* ScInGa$_{2}$Al$_{2}$N$_{6}$ (Cm, no. 8): rSCAN (remark: doubtful: it includes the strain energy of another functional's geometry) energy of mixing from ScGa3Al2N6 and ScIn3Al2N6 in the Cm structure 16.49 meV/atom
* ScIn2GaAl2N6 (Cm): rSCAN (remark: doubtful: it includes the strain energy of another functional's geometry) energy of mixing from ScGa3Al2N6 and ScIn3Al2N6 in the Cm structure 0.039 meV/atom